Calculated properties

gaseous tBuI, name: tert-butyl iodide | ωB97M-V without VV10//ωB97X-D3(BJ) | μ<sub>tot</sub>: 2.22 D
gaseous [Cu(OH)]2 | PBE0-D3(BJ) | molecular dipole: 5.55 D | HOMO energy, E<sub>HOMO</sub>: -6.22 eV | calculated E<sub>gap</sub> (HOMO-LUMO): 3.09 eV | ZPE: 72.6 kJ mol⁻¹ | S°_298: 346 J/(mol K) | harmonic wavenumber of the most intense infrared absorption: 790 cm-1
isolated neutral H–Re atom pair, lowest state found, a positive value means Re is the positive end of the dipole | scalar-relativistic r²SCAN | dipole moment with the atoms 0.07 Å apart: 0.06 D | dipole moment with the atoms 0.1 Å apart: 0.08 D | dipole moment with the atoms 0.125 Å apart: 0.10 D | dipole moment with the atoms 0.15 Å apart: 0.14 D | dipole moment with the atoms 0.2 Å apart: 0.16 D | dipole moment with the atoms 0.25 Å apart: 0.21 D
gaseous Ta(NtBu)(NEtMe)3, name: (tert-butylimido)tris(ethylmethylamido)tantalum (TBTEMT) | ωB97M-V without VV10//ωB97X-D3(BJ) | μ<sub>tot</sub>: 1.54 D
gaseous Zn(CH3)2 | ωB97X-D3(BJ) | μ<sub>tot</sub>: 0.00 D
gaseous ZrI4 | PBE0-D3(BJ) | molecular dipole: 0.00 D | HOMO energy, E<sub>HOMO</sub>: -7.91 eV | calculated E<sub>gap</sub> (HOMO-LUMO): 4.91 eV | ZPE: 7.1 kJ mol⁻¹ | S°_298: 421 J/(mol K) | harmonic wavenumber of the most intense infrared absorption: 262 cm-1
gaseous SeOCl, name: chlorooxoselenium | ωB97M-V without VV10//ωB97X-D3(BJ) | μ<sub>tot</sub>: 2.41 D
gaseous Te(SiH3)2, name: bis(silyl)tellurium | ωB97M-V without VV10//ωB97X-D3(BJ) | μ<sub>tot</sub>: 0.59 D